| Crystal | Space group | Method | Result |
|---|---|---|---|
| trigonal Mg2LuS3 | P-3m1, #164 | r2SCAN+rVV10 | optical transmission window width above the lowest-energy plasmon 0.00 eV; spectral bandwidth of optical hyperbolicity 0.88 eV; CIELAB chroma C*_ab 21; L* value 43; redness (a*) 20; CIE 1976 colour parameter b* -6 |
| Li2MgGa | F-43m | r2SCAN | optical transmission window width above the lowest-energy plasmon 0.24 eV; spectral bandwidth of optical hyperbolicity 0.00 eV; CIELAB chroma C*_ab 31; L* value 70; redness (a*) -14; CIE 1976 colour parameter b* -28 |
| orthorhombic NaAs | Immm, #71 | r2SCAN | optical transmission window width above the lowest-energy plasmon 0.11 eV; spectral bandwidth of optical hyperbolicity 3.43 eV; CIELAB chroma C*_ab 3; L* value 75; redness (a*) 1; CIE 1976 colour parameter b* 3 |
| cubic Hf2ZnS4 | Fd-3m, #227 | r2SCAN | optical transmission window width above the lowest-energy plasmon 1.02 eV; spectral bandwidth of optical hyperbolicity 0.00 eV; CIELAB chroma C*_ab 27; L* value 35; redness (a*) -1; CIE 1976 colour parameter b* -27 |
| tetragonal Hf5Lu2N8 | I4/mmm, #139 | r2SCAN | optical transmission window width above the lowest-energy plasmon 0.68 eV; spectral bandwidth of optical hyperbolicity 0.17 eV; CIELAB chroma C*_ab 25; L* value 41; redness (a*) 1; CIE 1976 colour parameter b* -25 |
| orthorhombic Zr2MgN3 | Immm, #71 | r2SCAN | optical transmission window width above the lowest-energy plasmon 0.67 eV; spectral bandwidth of optical hyperbolicity 0.74 eV; CIELAB chroma C*_ab 26; L* value 52; redness (a*) 26; CIE 1976 colour parameter b* 6 |
| CaTaN2 | Fd-3m | r2SCAN | optical transmission window width above the lowest-energy plasmon 0.00 eV; spectral bandwidth of optical hyperbolicity 0.00 eV; CIELAB chroma C*_ab 39; L* value 54; redness (a*) 37; CIE 1976 colour parameter b* 11 |
| Ca4InO5 | I4/m | r2SCAN | optical transmission window width above the lowest-energy plasmon 1.94 eV; spectral bandwidth of optical hyperbolicity 1.49 eV; CIELAB chroma C*_ab 7; L* value 38; redness (a*) 3; CIE 1976 colour parameter b* -6 |
| orthorhombic Na2H | Ibam, #72 | r2SCAN+rVV10 | optical transmission window width above the lowest-energy plasmon 1.29 eV; spectral bandwidth of optical hyperbolicity 0.18 eV; CIELAB chroma C*_ab 2; L* value 76; redness (a*) 0.00; CIE 1976 colour parameter b* -2 |
| cubic In3GeO6 | Ia-3, #206 | r2SCAN | optical transmission window width above the lowest-energy plasmon 2.95 eV; spectral bandwidth of optical hyperbolicity 0.00 eV; CIELAB chroma C*_ab 20; L* value 16; redness (a*) 8; CIE 1976 colour parameter b* -19 |
| hexagonal ordered Ta0.5Nb0.5S2 | P-6m2, #187 | r2SCAN | optical transmission window width above the lowest-energy plasmon 0.58 eV; spectral bandwidth of optical hyperbolicity 0.50 eV; CIELAB chroma C*_ab 10; L* value 57; redness (a*) 2; CIE 1976 colour parameter b* -10 |
| orthorhombic Mg2Tm5S8 | Immm, #71 | r2SCAN | optical transmission window width above the lowest-energy plasmon 0.00 eV; spectral bandwidth of optical hyperbolicity 0.06 eV; CIELAB chroma C*_ab 19; L* value 38; redness (a*) 19; CIE 1976 colour parameter b* 2 |
| orthorhombic In6Cu2O5Br5 | Pmmn, #59 | r2SCAN | optical transmission window width above the lowest-energy plasmon 0.00 eV; spectral bandwidth of optical hyperbolicity 0.73 eV; CIELAB chroma C*_ab 5; L* value 43; redness (a*) -1; CIE 1976 colour parameter b* 5 |
| tetragonal N4H16NbW4O15 | P-4, #81 | r2SCAN | optical transmission window width above the lowest-energy plasmon 1.45 eV; spectral bandwidth of optical hyperbolicity 0.00 eV; CIELAB chroma C*_ab 54; L* value 28; redness (a*) 53; CIE 1976 colour parameter b* -10 |
| cubic Hf12Mg3YC4N12 | Im-3m, #229 | r2SCAN | optical transmission window width above the lowest-energy plasmon 0.00 eV; spectral bandwidth of optical hyperbolicity 0.00 eV; CIELAB chroma C*_ab 29; L* value 42; redness (a*) 26; CIE 1976 colour parameter b* -13 |
| cubic WTaBaCsO6 | F-43m, #216 | r2SCAN | optical transmission window width above the lowest-energy plasmon 0.16 eV; CIELAB chroma C*_ab 34; L* value 38; redness (a*) 30; CIE 1976 colour parameter b* 17; smallest eigenvalue of the plasma frequency tensor 0.95 eV |
| tetragonal NbMgN2 | I4_1/amd, #141 | r2SCAN | optical transmission window width above the lowest-energy plasmon 0.00 eV; spectral bandwidth of optical hyperbolicity 1.09 eV; CIELAB chroma C*_ab 22; L* value 59; redness (a*) 22; CIE 1976 colour parameter b* 5 |
| Y3S3Cl | Pm-3m | r2SCAN | optical transmission window width above the lowest-energy plasmon 0.29 eV; spectral bandwidth of optical hyperbolicity 0.00 eV; CIELAB chroma C*_ab 16; L* value 37; redness (a*) -15; CIE 1976 colour parameter b* 3 |
| tetragonal Pd2Mg2GeTe | P-4m2, #115 | r2SCAN+rVV10 | optical transmission window width above the lowest-energy plasmon 0.00 eV; spectral bandwidth of optical hyperbolicity 0.00 eV; CIELAB chroma C*_ab 30; L* value 60; redness (a*) 30; CIE 1976 colour parameter b* 0.0 |
| hexagonal RbB4N4 | P-6m2, #187 | r2SCAN+rVV10 | optical transmission window width above the lowest-energy plasmon 3.48 eV; spectral bandwidth of optical hyperbolicity 0.66 eV; CIELAB chroma C*_ab 19; L* value 47; redness (a*) -1; CIE 1976 colour parameter b* 19 |
| cubic In4ON3 | P-43m, #215 | r2SCAN+rVV10 | optical transmission window width above the lowest-energy plasmon 1.69 eV; spectral bandwidth of optical hyperbolicity 0.00 eV; CIELAB chroma C*_ab 16; L* value 35; redness (a*) -4; CIE 1976 colour parameter b* -15 |
| monoclinic Sc7O2N5 | C2/m, #12 | r2SCAN | optical transmission window width above the lowest-energy plasmon 1.10 eV; spectral bandwidth of optical hyperbolicity 0.00 eV; CIELAB chroma C*_ab 51; L* value 30; redness (a*) 47; CIE 1976 colour parameter b* -18 |
| Na3Mo4O12 | Im-3 | r2SCAN | optical transmission window width above the lowest-energy plasmon 1.13 eV; spectral bandwidth of optical hyperbolicity 0.00 eV; CIELAB chroma C*_ab 61; L* value 33; redness (a*) 59; CIE 1976 colour parameter b* -14 |
| orthorhombic Mo2W2TlNa2O12 | Pmma, #51 | r2SCAN | optical transmission window width above the lowest-energy plasmon 1.16 eV; spectral bandwidth of optical hyperbolicity 0.00 eV; CIELAB chroma C*_ab 39; L* value 37; redness (a*) 39; CIE 1976 colour parameter b* 0.0 |